Simulation summary

compound & space group & system & theory & remark & result \\
\hline
Cd2Be2S3Se & Amm2, #38 & at a pressure of 5 GPa & r²SCAN & - & atomic volume 18.9 Å^3/atom \\
Sc-Ni-Cu compound Sc3NiCu2 & P4/mmm, #123 & - & r2SCAN+rVV10 & - & calculated band gap Eg 0.00 eV \\
In3Ga2AlN6 & P3m1 & - & GFN1-xTB (tight binding) & - & lowest optical phonon frequency at Γ (imaginary shown as negative) 39.86 cm-1 \\
InGa4P4Sb & R3m & - & GGA-PBEsol & - & B0 71 GPa \\
rock-salt TiC & Fm-3m & +1.5% uniaxial strain along [001] & HSE & - & DOS within ~0.2 eV of EF 0.096 states/eV per atom; strain energy Es 3.249 meV/atom; σ (uniaxial, tension positive) 6.939 GPa \\
ScBiS2 & C2/c & -0.8% uniaxial strain along [010] & GGA-PBEsol & - & atomic volume 23.8 Å^3/atom \\
calcium oxide CaO2 & Cmcm, #63 & - & SevenNet-l3i5 (machine-learned potential) & - & atomic volume 14.5 Å^3/atom \\
Y-Sc-Hf-Ag compound YScHf2Ag2 & P-1, #2 & - & AM05 & doubtful: it includes the strain energy of another functional's geometry & ΔHf -0.12 eV per atom \\
Mg-Pd-Ga-Al compound Mg4Pd2GaAl & P-6m2, #187 & - & LAK & doubtful: it includes the strain energy of another functional's geometry & ΔHf -0.43 eV per atom \\
SrMg2AsSb & P3m1, #156 & - & PBEsol+D3 & - & calculated smallest direct gap 1.071 eV \\
Ti2PtPdSi2 & Pmn21 & - & MACE-MPA-0 (machine-learned potential) & - & atomic volume 14.9 Å^3/atom \\
FePd2Cu & P4/mmm & +0.75% uniaxial strain along [001] & EAM (force field) & - & atomic volume 13.4 Å^3/atom \\
HfTiSe4 & P2/m & +2% biaxial strain in the (100) plane & HSE06+D3(BJ) & - & calculated smallest direct gap 0.389 eV; strain energy Es 8.398 meV/atom; average in-plane normal stress (+ tensile, − compressive) 2.956 GPa \\
potassium strontium thallium chloride KSrTlCl6 & P312, #149 & - & r2SCAN+D4 & doubtful & hole effective mass (harmonic mean over directions) 5.543 m_0 \\
AlIn3NPAs2 & Amm2, #38 & - & GGA-PBEsol & - & atomic volume 22.2 Å^3/atom \\
bismuth aluminum fluoride BiAlF6 & R-3, #148 & - & PBEsol+D3 & doubtful: it relaxed to a cell whose proportions differ from the given one's by over 8% & B0 46 GPa \\
GePbS4 & I-4, #82 & - & HSE & - & calculated band gap Eg 2.34 eV \\
In4NSbPAs & Cm, #8 & - & GGA-PBEsol & - & atomic volume 25.0 Å^3/atom \\
calcium aluminum germanide Ca2Al3Ge & P-6m2, #187 & - & TASK & - & DOS within ~0.2 eV of EF 0.343 states/eV per atom \\
AsTe3 & Pmmm, #47 & fixed SbTe3 cell & HSE & - & calculated band gap Eg 0.00 eV \\
Nb-Co compound Nb2Co & I4/mmm, #139 & - & HSE & - & ΔHf -0.06 eV per atom \\
vanadium germanide VGe2 & I4/mmm, #139 & applied [001]–[110] shear of +5.4% & WC & - & calculated band gap Eg 0.00 eV \\
Zr-In compound Zr3In & P63/mmc, #194 & fixed Ti3In cell & rSCAN & - & DOS within ~0.2 eV of EF 0.738 states/eV per atom \\
Li3Sr3P2Sb & P-62m & - & HSE & - & calculated smallest direct gap 1.755 eV \\